Simulation summary

clean Cu(110) surface, reaction Hf(NMe2)4 → Hf(NMe2)3* + NMe2* (Hf(NMe2)4 = tetrakis(dimethylamido)hafnium) at a full inhibitor layer of butanethiol (bound by BuSH → C4H9S* + ½ H2; 5.6 per nm²), 10 Pa gas pressure, 1.08 nm² cell by transition-state theory on optB88-vdW//r²SCAN+rVV10 (remark: not checked against measurements; a surface atom is drawn up, over an unknown barrier; from a constrained structure, not a true saddle; the inhibitors move aside, over an unknown barrier; with estimated vibrations) => log10 of the rate constant of the reaction from the adsorbed state in s⁻¹ (250 °C) -30.5
the gas-phase dissociative ionization e⁻ + AsS → As + S⁺ + 2 e⁻ by B2GP-PLYP-D3(BJ)//ωB97X-D3(BJ) (remark: not checked against measurements) => thermochemical threshold energy at 0 K 14.18 eV
amorphous TiO2 with 4.1 OH per nm², carrying the product of Ru(dmbd)(CO)3 → Ru(dmbd)(CO)2* + CO, reaction Ru(dmbd)(CO)2* + H2 → Ru(dmbd)(CO)(H2)* + CO, 1.46 nm² cell, gas at 10 Pa by transition-state theory on HSE06-D3(BJ)//r²SCAN+rVV10 (remark: not checked against measurements; one patch of a glass that a learned potential made; the ligand could probably leave far faster unaided; with estimated vibrations) => log10 of the rate constant of the reaction from the adsorbed state in s⁻¹ (250 °C) -2.9
gas-phase dissociation TiCpH⁺ → TiH⁺ + Cp by ωB97M-V//ωB97X-D3(BJ) (remark: not checked against measurements; unsure, as CCSD(T) disagrees) => dissociation energy at 0 K 4.25 eV
amorphous Si3N4 with 4.3 NH2 and 4.3 NH per nm², reaction [C7H5O2]* + MoO2Cl2 → Cl* + [C7H5O2]MoO2Cl at a full inhibitor layer of benzoic acid (bound by PhCOOH + NH2* → C7H5O2* + NH3; 4.3 per nm²), 1.16 nm² cell, gas at 10 Pa by transition-state theory on rev-vdW-DF2//r²SCAN+rVV10 (remark: not checked against measurements; a higher saddle may lie on the way; its edge-sharing tetrahedra may be unusually reactive; one patch of a glass that a learned potential made; the slab has a lower form; with estimated vibrations) => log10 of the net rate per site in s⁻¹, ignoring competing reactions (250 °C) -24.1, log10 of the net rate per site in s⁻¹, ignoring competing reactions (400 °C) -18.8, log10 of the net rate per site in s⁻¹, ignoring competing reactions (550 °C) -15.4
α-cristobalite SiO2(101) with 4.9 single silanols per nm², etch step (*O)3Si(OH) + HCl(g) → (*O)3SiCl + H2O(g) (HCl replacing OH), 1.63 nm² cell by ωB97M-V//r²SCAN+rVV10 with a CCSD(T) cluster correction (remark: r2SCAN+rVV10 missed its lab check on barriers) => activation barrier (from the adsorbed state) 0.97 eV, transition-state energy (relative to the separated reactants) 0.66 eV, reverse barrier (from the adsorbed products) 0.70 eV, overall barrier (largest rise from any state to a later one, desorption included) 1.00 eV
aqueous reaction Zr(OH)<sub>3</sub>-OSi(OH)<sub>3</sub> + H<sub>3</sub>PO<sub>4</sub> (Zr–O cleavage, Zr silicate cluster model), 3 extra explicit H2O, [etchant] = 1 M, incoming ligand coordinates to the metal first by ωB97M-V/SMD//B3LYP-D4 (remark: this method missed its lab check; in ωB97M-V/SMD it lies below a neighboring minimum, so is no barrier from that side; includes the metal's uptake of water; the metal may hold too few waters; forms with a further bridge, which can be much lower, were left out) => Gibbs energy of the second transition state relative to the separated reactants (2 H transfers, 25 °C) -47.5 kJ/mol
pair of neutral W atoms in vacuum, classical trajectories on the repulsive branch of the lowest potential curve found, at the stated c.m. energy by scalar-relativistic r²SCAN (remark: not checked against measurements) => momentum-transfer cross section (at 100 eV) 4.92 Å², momentum-transfer cross section (at 300 eV) 3.43 Å², momentum-transfer cross section (at 1000 eV) 2.11 Å², momentum-transfer cross section (at 3000 eV) 1.26 Å²
gaseous HfCp, name: (cyclopentadienyl)hafnium by ωB97M-V//ωB97X-D3(BJ) (remark: a ground state's spin is unsure; spin-contaminated) => change in the cation's energy on relaxing from the neutral's geometry -0.05 eV
perovskite-phase BaTiO<sub>3</sub> with Al occupying 1 of the Ti sites and F occupying 1 of the O sites in 8 formula units, stress-free Cm structure, most stable atomic arrangement found by DD-PBE0 on r²SCAN+rVV10 geometries (remark: not checked against measurements) => calculated band gap 3.43 eV
ligand-exchange equilibrium [SiF<sub>3</sub>(OH)(H<sub>2</sub>O)<sub>2</sub>] + HF ⇌ [SiF<sub>4</sub>(H<sub>2</sub>O)<sub>2</sub>] + H<sub>2</sub>O in water by r²SCAN-D4/SMD//B3LYP-D4 with 12 explicit outer waters (remark: not checked against measurements, and ωB97M-V/SMD's mean absolute error on binding constants is 1.8 log units) => log10 of the equilibrium constant at 25 °C 5.1
W interstitial in a-W<sub>50</sub>Si<sub>20</sub>N<sub>30</sub>, initially placed in the largest voids and relaxed, averaged over sites by PBEsol on r²SCAN geometries (remark: the same calculation in r2SCAN missed its lab check; a learned potential made the glass; the glass settled further at some sites; other atoms move most in some hops; single hops understate the barrier to diffusion) => barrier of the easiest single hop 1.76 eV, solution energy at the easiest hop's saddle (against bulk W) 2.05 eV
bixbyite indium sesquioxide, nitrogen incorporated on the oxygen sublattice complexed with aluminum incorporated on the indium sublattice, ground-state structure at each charge state q by DD-r²SCAN (remark: its two charges lie on unlike sites or axes; not checked against measurements) => transition level above valence band (+1/0) 2.21 eV, pressure coefficient of the transition level's height above the valence band (+1/0) -3 meV/GPa, pressure coefficient of the transition level's depth below the conduction band (+1/0) 39 meV/GPa
adsorbate-free CoSi<sub>2</sub>(111) cut to expose an intact Si-Co-Si sandwich layer, C atom (bonded to O and 2 C, and to Co of the surface) of intact adsorbed hexafluoroacetylacetone (enol), surface coverage 0.91 nm⁻² by RPBE ΔSCF on r²SCAN+rVV10 geometries (remark: not checked against measurements) => core-level C 1s binding-energy shift (relative to C bonded to O and 2 C in gaseous Hhfac, 1.23, 1.43 and 1.54 Å from its heavy neighbours, after adding the adsorbate-free surface's work function) -3.31 eV
gas-phase silylation Cu(hfac)(vtms) + SiH4 → Cu(SiH3)(vtms) + Hhfac, Hhfac: hexafluoroacetylacetone (enol), hfac: hexafluoroacetylacetonate, vtms: vinyltrimethylsilane, SiC5H12 by ωB97M-V//ωB97X-D3(BJ) (remark: not checked against measurements; the saddle lies below the separated products) => activation enthalpy at 298 K (from separated reactants, singlet path) 137.5 kJ/mol
CO<sub>2</sub> on AlN(0001) where each top Al atom carries either NH<sub>2</sub> (three in four) or NH<sub>3</sub> (one in four), associative (non-dissociative) adsorption at 1.00 nm⁻² by ωB97M-V//r²SCAN+rVV10 (remark: not checked against measurements; the slab has an unscreened polarization field; at best metastable, as a reacted form is lower in r2SCAN+rVV10) => adsorption energy (negative if bound) -0.24 eV
gas-phase reaction cyclo[CH2CHCHCH2CHCHCHCH] → cyclo[CHCHCHCHCHCHCHCH] + H2 by r²SCAN-D4//PBE0-D3(BJ) (remark: not checked against measurements) => reaction enthalpy at 298 K 93.1 kJ/mol
acetone adsorbed on bare α-Al2O3(0001), associative (non-dissociative) adsorption at 0.73 nm⁻² by r²SCAN+rVV10 => deformation energy of the surface 0.42 eV, deformation energy of the adsorbate 0.11 eV, interaction energy of the deformed adsorbate and surface -2.28 eV, nonlocal dispersion term of the adsorption energy -0.24 eV
electron-induced loss of a singly charged hydrogen cation from gas-phase H<sub>3</sub>PO<sub>3</sub> leaving neutral PO(OH)<sub>2</sub> and 2 free electrons, parent molecule: phosphonic acid by ωB97M-V//ωB97X-D3(BJ) (remark: not checked against measurements) => thermochemical threshold energy at 0 K 17.38 eV
O-site N dopant in amorphous InGaZnO (In/Ga/Zn = 5/1/6), O site originally coordinated by three Zn at 1.94, 1.97 and 2.03 Å and one In at 2.10 Å by HSE06 (remark: a learned potential made the glass; not checked against measurements, and a related check on crystals missed; a single hole may be bound too weakly; one site in one model) => effective correlation energy U -0.05 eV
substitutional defect (SH)_Te in an unsupported 2H-MoTe<sub>2</sub> monolayer by r²SCAN+rVV10+SOC (remark: such values missed their lab check) => transition level above valence band (-1/-2) 1.68 eV, transition level below conduction band (-1/-2) -0.64 eV, transition level relative to the vacuum level (-1/-2) -3.26 eV
P21/c-phase HfO<sub>2</sub> with 12.5% of cation sites Y, 6.25% of cation sites Si and 3.12% of O sites vacant to compensate charge, fully relaxed, single Hf<sub>26</sub>Y<sub>4</sub>Si<sub>2</sub>O<sub>62</sub> SQS by r2SCAN => mean static permittivity (at fixed strain) 16.7, lowest principal static permittivity (at fixed strain) 14.7, middle principal static permittivity (at fixed strain) 17.1, highest principal static permittivity (at fixed strain) 18.3
Ta(NMe2)5 adsorbed on TiN(111), with a full layer of O in the places of the next N, and H on one O in three, coverage 0.62 per nm², intact by rev-vdW-DF2 (remark: not checked against measurements; an idealized termination; at best metastable, as a reacted form is lower in r2SCAN+rVV10) => adsorption energy (negative if bound) -0.81 eV
polar orthorhombic (Pca21) ZrO2 with Al on 6.25% of the cation sites, Ce on 3.12% of the cation sites and compensating vacancies on 1.56% of the O sites, stress-free, one quasi-random Zr29Al2CeO63 cell, uniform polarization reversal with the polar and spacer layers swapping roles by r²SCAN+rVV10 => volume per cation site (at the transition state) 33.89 Å³, calculated band gap (at the transition state) 2.02 eV
elementary step SiH<sub>2</sub>CH<sub>3</sub>* → CH<sub>3</sub>* + SiH<sub>2</sub>* on NiSi(111) with mixed Ni/Si termination by rev-vdW-DF2 => C-Si distance in the transition state (breaking bond) 2.19 Å, magnitude of the transition state's imaginary frequency (rigid slab) 61 cm-1, net Bader charge on the adsorbate in the transition state -0.11 e, zero-point correction to the forward barrier -0.04 eV
ring fragment cyclo[CH<sub>2</sub>CH<sub>2</sub>CH<sub>2</sub>CH<sub>2</sub>CHCH] adsorbed on the Al-terminated RuAl(100) facet by detailed balance with unit sticking on rev-vdW-DF2 (remark: this method missed its lab check on binding energies) => log10 of the desorption rate constant in s⁻¹ (200 °C) 8.6, log10 of the desorption rate constant in s⁻¹ (300 °C) 10.1, log10 of the desorption rate constant in s⁻¹ (400 °C) 11.2
the gas-phase reaction MoO2(acac)2 → MoO(acac)2 + O, acac: acetylacetonato by r²SCAN-D4//PBE0-D3(BJ) (remark: not checked against measurements; a ground state's spin is unsure) => bond dissociation enthalpy at 298 K 581.6 kJ/mol
solid AlF<sub>3</sub> (space group R-3c), etch reaction AlF3(s) + NH3(g) → AlF2(NH2)(g) + HF(g) by RPBE//r²SCAN+rVV10 (remark: only r2SCAN+rVV10 has a lab check's verdict) => overall reaction energy per atom removed 2.66 eV
gaseous PCl2(NEtMe)⁻, doublet, anion of: dichloro(ethylmethylamino)phosphine by ωB97X-D3(BJ) => zero-point energy 3.086 eV
gaseous InH(OtBu), name: (tert-butoxo)hydridoindium by CCSD(T)//ωB97X-D3(BJ) (remark: not checked against measurements) => vertical ionization energy 7.56 eV, adiabatic ionization energy 6.68 eV, vertical electron affinity 1.40 eV, adiabatic electron affinity 1.91 eV, anion vertical detachment energy 2.29 eV
amorphous In-Ga-Zn oxide (In:Ga:Zn = 4:2:3), O atom (neighbours In at 2.16 Å (which has 5 O), In at 2.27 Å (5 O), In at 2.29 Å (6 O), In at 2.38 Å (6 O); 2.02 Å from the defect) at an O vacancy (charge +2; the missing O was bonded to 3 In and 1 Ga; nearest metals In at 2.0 Å, In at 2.4 Å, In at 2.7 Å, Ga at 2.9 Å and In at 3.2 Å) by HSE06 ΔSCF on r²SCAN geometries (remark: not checked against measurements; a learned potential made the glass; without the cell's charged background, about 0.2 eV higher per unit of positive charge) => core-level O 1s binding-energy shift (relative to its element's mean in the defect-free film) 0.08 eV
an intermediate of the gas-phase ligand exchange Hf(CH3O)4 + BH3 → HfH(CH3O)3 + BH2OCH3, singlet, with both the old and the new bonds by ωB97X-D3(BJ) => entropy at 298 K and 1 bar relative to the separated reactants -154.4 J/(mol K), Hf-B distance (additional bond between the two reactants) 2.42 Å, Hf-B Mayer bond order (additional bond between the two reactants) 0.30, Hf-H distance (additional bond between the two reactants) 2.30 Å, Hf-H Mayer bond order (additional bond between the two reactants) 0.17, total Hirshfeld charge on the first reactant's atoms 0.17 e